CdO (P42/mnm) | DFT-PBEsol | lowest optical-branch frequency at the BZ center (negative for an imaginary mode) 24.49 cm⁻¹
BaO3Ti (No. 221), on the lattice of SrTiO3 | PET-OMAD-S+D3(BJ) (machine-learned potential) | lowest optical-branch frequency at the BZ center (negative for an imaginary mode) 155.7 cm⁻¹
NiSi4Ti (No. 166) | PET-OMat-S (machine-learned potential) | lowest optical-branch frequency at the BZ center (negative for an imaginary mode) 158.4 cm⁻¹
LiPd (No. 187) | DFT-PBE | lowest optical-branch frequency at the BZ center (negative for an imaginary mode) 193.3 cm⁻¹
Cd6S3Se2Te (No. 8) | Stillinger-Weber (force field) | lowest optical-branch frequency at the BZ center (negative for an imaginary mode) 59.03 cm⁻¹
HgMgTe3Zn (No. 156) | MACE-MPA-0 (machine-learned potential) | lowest optical-branch frequency at the BZ center (negative for an imaginary mode) 25.09 cm⁻¹
gamma''-FeN, +1.6% uniaxial strain along [110], other dimensions held | optB88-vdW | lowest optical-branch frequency at the BZ center (negative for an imaginary mode) 618.4 cm⁻¹
AlSnSr (No. 187) | DFT-PBEsol | lowest optical-branch frequency at the BZ center (negative for an imaginary mode) -27.21 cm⁻¹
CuLi2Sn (No. 216), on the lattice of Li2AuSn | PET-OMat-S (machine-learned potential) | lowest optical-branch frequency at the BZ center (negative for an imaginary mode) 101.9 cm⁻¹
hcp Ru (P63/mmc), -1.5% biaxial strain in the (10-10) plane | DFT-PBEsol | lowest optical-branch frequency at the BZ center (negative for an imaginary mode) 211.9 cm⁻¹
Ge3SSe2 (No. 164) | DFT-PBE | lowest optical-branch frequency at the BZ center (negative for an imaginary mode) -102.2 cm⁻¹
InSbSe3 (R3m), -1.5% biaxial strain in the (0001) plane | MACE-MPA-0+D3(BJ) (machine-learned potential) | lowest optical-branch frequency at the BZ center (negative for an imaginary mode) 43.41 cm⁻¹
Mg5S2Se2Te (No. 44) | SevenNet-l3i5 (machine-learned potential) | lowest optical-branch frequency at the BZ center (negative for an imaginary mode) 50.87 cm⁻¹
1T-S2Ta, at 8 GPa | PBE+D3(BJ) | lowest optical-branch frequency at the BZ center (negative for an imaginary mode) 253.0 cm⁻¹
AlGa2O6Sc (No. 146), -2.25% biaxial strain in the (0001) plane | DFT-PBEsol | lowest optical-branch frequency at the BZ center (negative for an imaginary mode) 177.6 cm⁻¹ | ε∞ (isotropic average) 4.167 | zero-frequency electronic refractive index (directional average) 2.041 | Δn (ne − no) -0.029
antifluorite K2S | WC | lowest optical-branch frequency at the BZ center (negative for an imaginary mode) 126.8 cm⁻¹